DFT results

Q: What does LDA give for ZB AlN containing 16.7% calcium and 16.7% germanium (cation basis) (0 GPa, Al32Ca8Ge8N48 quasirandom supercell, single configuration) (remark: not checked against measurements)?
A: The a-axis lattice parameter is 4.484 angstrom.

Task: estimate the HSE06-D3(BJ)//r2SCAN+rVV10 result for the etch step (*N)SiF3 + FNO(g) → *N(NO) + SiF4(g) (FNO breaking the last Si-N back bond; once the site has reacted with 2 HF) on β-Si3N4(0001) with 6.0 NH2 and 6.0 NH per nm² (1.50 nm² cell).
Answer: calculated electronic band gap of the thin slab prior to the step, with surface states included 4.50 eV, position of the slab's highest filled level prior to reaction, with the vacuum level set to zero -5.32 eV, lowest unoccupied level of the slab relative to the vacuum level before reaction -0.82 eV, calculated thin-slab E_gap incl. surface states after reaction and desorption of any volatile product 3.87 eV, highest occupied energy level of the slab relative to vacuum after the reaction step and removal of any gaseous product -5.33 eV and E_LUMO − E_vac of the slab (after the step, any gaseous product desorbed) -1.46 eV

Task: estimate the RPBE//r2SCAN+rVV10 result for the reaction O-V(NEtMe)3* → O-VH(NEtMe)2* + MeN=CHMe (β-hydride elimination; following O-H* + V(NEtMe)4 → O-V(NEtMe)3* + HNEtMe; the grafted V is bonded to one O of the surface) on α-cristobalite SiO2(101) with 4.9 single silanols per nm² (1.63 nm² cell) (remark: not checked against measurements).
Answer: activation barrier 1.92 eV, activation energy of the reverse reaction starting from the adsorbed products 0.83 eV and ΔE‡_overall, largest rise from any state to a subsequent one, desorption step included 1.92 eV

Task: estimate the RPBE result for a single Ta adatom on Pt(111) (unreacted with the surface) (remark: the same calculation in r2SCAN+rVV10 missed its lab check).
Answer: binding energy relative to the free atom (positive = bound) 7.46 eV

Task: estimate the HSE06 result for a Mg dopant on a Hf site next to a S dopant on an O site in monoclinic hafnium oxide (charge -1, spin 1/2, on the O site with 3 Hf at a mean 2.08 Å, about C1 symmetry, nucleus: Mg with 4 O at 1.95 to 2.21 Å and 1 S at 2.36 Å, part of the defect, 2.36 Å from the atom with the most spin) (remark: this charge is never the stable one).
Answer: CQ(²⁵Mg) -8.08 MHz, quadrupolar asymmetry parameter ηQ 0.39, spin density integrated over the atom's Voronoi cell 0.009 electrons, integrated p spin density inside the atomic PAW sphere 0.001 electrons and d contribution to the site's PAW-sphere spin magnetisation 0.001 electrons

Task: estimate the LAK on r2SCAN geometries result for an O atom (bonded to 1 In, 1 Ga and 1 Zn; 3.36 Å from the defect) at interstitial H (charge +1; as a hydroxyl; nearest metals Ga at 2.3 Å, In at 2.8 Å, Ga at 3.0 Å, Zn at 3.1 Å and Ga at 3.2 Å) in amorphous In-Ga-Zn oxide (In:Ga:Zn = 1:4:1) (remark: such values missed their lab check; a learned potential made the glass; includes a lasting rearrangement of the glass).
Answer: oxygen-17 quadrupolar coupling C_Q 4.05 MHz

Q: What does r2SCAN on HSE06 geometries give for Zn on Al's site next to Zn on Al's site in α-Al2O3 in R-3c (charge +1, spin 3/2, about C1 symmetry, nucleus: O with 3 Al at 1.89 to 1.98 Å and 1 Zn at 2.09 Å, 2.57 Å from the atom with the most spin) (remark: the ground state is unsure)?
A: The ¹⁷O NQCC is -4.35 MHz and the spin density integrated over the atom's Voronoi cell is 0.261 electrons.

Task: estimate the harmonic transition-state theory on optB88-vdW//rev-vdW-DF2 result for the reaction Ti(CH3CH(CH3)O)4* → Ti(CH3CH(CH3)O)3(CH3C(CH3)O)* + H* on Si-terminated C54-TiSi2(111) precovered with 17.6 Ti per nm² (slab area 1.82 × 10⁻¹⁴ cm² per cell) (remark: the same calculation in rev-vdW-DF2 missed its lab check on clean surfaces' barriers; the surface itself rearranges; only an estimate, as no saddle converged; may be too fast, as any rise to the separated fragments isn't counted).
Answer: log10 of the reactive sticking coefficient at 300 °C 0.0

Q: What does RPBE//rev-vdW-DF2 give for the reaction Hf(cyclo[CCHCHCHCH])Cl3* → HfCl3* + cyclo[CCHCHCHCH]* on Hf/N-terminated HfN(100) (remark: this method puts whole depositions too far uphill)?
A: The ΔE of reaction with adsorbates at infinite separation is 1.27 eV.

Task: estimate the ωB97M-V/SMD//B3LYP-D4 result for Ge–O bond cleavage in GeH(SiH3)2-OH (a cluster model of SiGe) by F⁻ in aqueous solution (with 3 extra explicit water molecules and 1 M etchant, via an associative route) (remark: this method missed its lab check; no saddle was found, so a constrained structure stands in for it).
Answer: relative Gibbs energy of TS1 (Ge-F formation, 25 °C, separated reactants taken as zero) 61.4 kJ/mol

Task: estimate the r2SCAN (VASP) result for interstitial Na at the triple Shockley stacking fault (5,3) on (0001) in SiC in P63mc (4H polytype, Zhdanov numbers counted towards the Si face, charge +1).
Answer: Na Bader charge (lowest site near the fault's middle) 0.7 e and nearest-neighbour Na-C distance at the most stable site near the middle of the fault 2.087 angstrom

Q: What does rev-vdW-DF2 give for the band of the Ru-C stretch of CH3 bonded to Ru (one mode per cell) at the reacting site after the step InMe3 → InMe2* + Me* on Ru(0001), with a quarter layer of O in hcp hollows (2×2) (1.0 nm² cell) (remark: the product may have lower forms)?
A: The average bond length for the stretching mode is 2.160 angstrom.

Task: estimate the transition-state theory on rev-vdW-DF2 with r2SCAN+rVV10's prefactor result for a single V adatom on monolayer MoTe2 (remark: the same calculation in r2SCAN+rVV10 missed its lab check on barriers; a closer site of lower spin may have been missed).
Answer: site-to-site jump frequency per path along the easiest direction at 25 °C 20000 s⁻¹, site-to-site jump frequency per path along the easiest direction at 100 °C 1.1e+06 s⁻¹, site-to-site jump frequency per path along the easiest direction at 250 °C 1.1e+08 s⁻¹ and site-to-site jump frequency per path along the easiest direction at 400 °C 1.5e+09 s⁻¹

Q: What does harmonic transition-state theory on r2SCAN+rVV10//rev-vdW-DF2 give for CH3CH2I* dissociation into CH2CH2I* + H* on the Mo(110) surface at an acac coverage of 2.3 nm⁻² (1.75 nm² cell, acac: acetylacetonate) (remark: the same calculation in rev-vdW-DF2 missed its lab check on clean surfaces' barriers; the layer has a lower arrangement that the search missed; the path may rise further; only an estimate, as no saddle converged; may be too fast, as any rise to the separated fragments isn't counted; a reactant or product has no intact minimum; further bonds break past the saddle)?
A: The lg(k_fwd/s⁻¹) at 200 °C is 10.4, the lg(k_fwd/s⁻¹) at 300 °C is 10.6 and the lg(k_fwd/s⁻¹) at 400 °C is 10.7.

Q: What does r2SCAN give for a Zn dopant on a Ni site in nickel disilicide in Fm-3m (chemical-potential range limited by precipitation of the pure elements or by vacancies forming spontaneously, without other compounds as competing phases) (remark: not checked against measurements)?
A: The solution energy of Zn under Ni-rich conditions, relative to bulk Zn is 2.67 eV and the solution energy of Zn under Si-rich conditions, relative to bulk Zn is 2.33 eV.

Task: estimate the HSE06 result for a Ti dopant on a Hf site in HZO in Pc (spin magnetic moments of 1 and 2 μB in charge states -1 and -2, respectively).
Answer: ΔQ (-1/-2) 1.41 amu^½ Å and maximum displacement of any atom between the q = -1 and q = -2 geometries 0.16 angstrom